| compound | case | theory | remark | ⟨d⟩ of the stretching bonds [Å] |
|---|---|---|---|---|
| amorphous SiO2 with 4.1 OH per nm² | band of the C-H stretch of CH bonded to two C and Hf (5 modes per cell) at the reacting site before the step O-H* + (O)2Hf(C5H5)(NMe2)* → (O)3Hf(C5H5)* + HNMe2 (earlier: HfCp(NMe2)3 binds at O-H and loses NMe2 as HNMe2, then the grafted group loses NMe2 as HNMe2 to another O-H), 1.5 nm² cell | rev-vdW-DF2 | one small patch, and a learned potential made the glass | 1.090 |